Crystal & Symmetry & Functional & E$_f$ [eV per atom] \\
\hline
orthorhombic Ti$_4$CoC$_2$ & Cmcm & r2SCAN & -0.67 \\